Calculated properties

compound  symmetry  system  method  result  observed
tetragonal Mg₂SnSiAs₄  I4̄  -  r2SCAN+rVV10  crystal density 4.08 g/cc; signed distance to the hull of all other phases (positive above) 3 meV atom⁻¹; atomization energy per atom 3.42 eV atom⁻¹  -
ilmenite NaBiO3  R-3  -  r2SCAN  crystal density 6.49 g/cc; signed distance to the hull of all other phases (positive above) -20 meV atom⁻¹; atomization energy per atom 3.65 eV atom⁻¹  density 6.5 g/cm³ (given as relative density)
monoclinic CaV₃O₈  C2/m  -  r2SCAN+U+rVV10  crystal density 3.41 g/cc; signed distance to the hull of all other phases (positive above) 22 meV atom⁻¹  -
tetragonal MgGa₂SiN₄  I4̄2m  -  r2SCAN  crystal density 4.69 g/cc; signed distance to the hull of all other phases (positive above) 29 meV atom⁻¹; atomization energy per atom 4.87 eV atom⁻¹  -
monoclinic Co₃GeSe₅  P2/m  -  r2SCAN  crystal density 7.13 g/cc; signed distance to the hull of all other phases (positive above) 26 meV atom⁻¹; atomization energy per atom 3.72 eV atom⁻¹; Fermi-level density of states 0.26 per eV per atom  -
TiCoBi  F-43m  -  r2SCAN  crystal density 9.77 g/cc; signed distance to the hull of all other phases (positive above) 1 meV atom⁻¹; atomization energy per atom 4.17 eV atom⁻¹  -
γ-copper molybdate  -  -  r2SCAN+U  crystal density 4.84 g/cc; signed distance to the hull of all other phases (positive above) 17 meV atom⁻¹  -
Ag2InBSe4  P1  no spin  r2SCAN+rVV10  crystal density 5.97 g/cc; atomization energy per atom 3.57 eV atom⁻¹  -
trigonal Sr₆N₃HBr₂  P3̄m1  -  r2SCAN  crystal density 4.40 g/cc; signed distance to the hull of all other phases (positive above) 4 meV atom⁻¹; atomization energy per atom 3.78 eV atom⁻¹  -
monoclinic Sc₂Zr₂Co₂In₅  P2/m  -  r2SCAN  crystal density 7.16 g/cc; signed distance to the hull of all other phases (positive above) 0 meV atom⁻¹; atomization energy per atom 4.14 eV atom⁻¹; Fermi-level density of states 0.53 per eV per atom  -
Hf3CoN  Cmcm  -  r2SCAN  crystal density 13.10 g/cc; signed distance to the hull of all other phases (positive above) -22 meV atom⁻¹; atomization energy per atom 6.78 eV atom⁻¹; Fermi-level density of states 0.35 per eV per atom  -
triclinic TiV₁₅O₂₄  P1  -  r2SCAN+U  crystal density 4.88 g/cc; signed distance to the hull of all other phases (positive above) 6 meV atom⁻¹  -
tetragonal SnSiO₄  I4̄  -  r2SCAN  crystal density 3.28 g/cc; signed distance to the hull of all other phases (positive above) 238 meV atom⁻¹; atomization energy per atom 5.42 eV atom⁻¹  -
tetragonal Ni₉Si₂Sb  P4/mmm  -  r2SCAN  crystal density 8.79 g/cc; signed distance to the hull of all other phases (positive above) 27 meV atom⁻¹; atomization energy per atom 4.79 eV atom⁻¹; Fermi-level density of states 0.33 per eV per atom  -
FeCoSi2  P21  -  r2SCAN  crystal density 6.63 g/cc; signed distance to the hull of all other phases (positive above) -12 meV atom⁻¹; atomization energy per atom 5.08 eV atom⁻¹; Fermi-level density of states 0.14 per eV per atom  -
CaBe2Ge2-type BaPt₂As₂  -  -  r2SCAN  crystal density 10.68 g/cc; signed distance to the hull of all other phases (positive above) 72 meV atom⁻¹; atomization energy per atom 4.67 eV atom⁻¹; Fermi-level density of states 0.61 per eV per atom  -
monoclinic Ti₈Nb  C2/m  -  r2SCAN  crystal density 5.02 g/cc; signed distance to the hull of all other phases (positive above) 31 meV atom⁻¹; atomization energy per atom 4.85 eV atom⁻¹; Fermi-level density of states 0.76 per eV per atom  -
Mg2Zn3Sn6  Cmcm  -  r2SCAN  crystal density 5.99 g/cc; signed distance to the hull of all other phases (positive above) 178 meV atom⁻¹; atomization energy per atom 2.37 eV atom⁻¹; Fermi-level density of states 0.33 per eV per atom  -
W  Im-3m  -  r2SCAN  crystal density 19.19 g/cc; atomization energy per atom 7.97 eV atom⁻¹; Fermi-level density of states 0.375 per eV per atom  density 19.3 g/cm³ (bcc, wire), cohesive energy 8.8 eV per atom (heat of atomization)
monoclinic Mn₄Fe₂Ga₃  C2/m  -  r2SCAN  crystal density 7.62 g/cc; signed distance to the hull of all other phases (positive above) 41 meV atom⁻¹; atomization energy per atom 3.56 eV atom⁻¹; Fermi-level density of states 0.46 per eV per atom  -
monoclinic monocalcium aluminate  P2₁/m  -  r2SCAN  crystal density 3.63 g/cc; signed distance to the hull of all other phases (positive above) -11 meV atom⁻¹; atomization energy per atom 6.27 eV atom⁻¹  CaAl2O4 (P21/c): density 2.972 g/cm³ (298 K)
trigonal Ge₃TeSe₂  P3̄m1  -  r2SCAN+rVV10  crystal density 5.52 g/cc; signed distance to the hull of all other phases (positive above) 20 meV atom⁻¹; atomization energy per atom 3.51 eV atom⁻¹; Fermi-level density of states 0.08 per eV per atom  -
tetragonal Th₃Si₂  P4/mbm  -  r2SCAN  crystal density 9.71 g/cc; signed distance to the hull of all other phases (positive above) -53 meV atom⁻¹; atomization energy per atom 6.11 eV atom⁻¹; Fermi-level density of states 0.81 per eV per atom  density 9.79 g/cm³ (X-ray)
CaBe2Ge2-type LaIr₂Si₂  -  -  r2SCAN  crystal density 10.93 g/cc; signed distance to the hull of all other phases (positive above) 22 meV atom⁻¹; atomization energy per atom 6.61 eV atom⁻¹; Fermi-level density of states 0.54 per eV per atom  -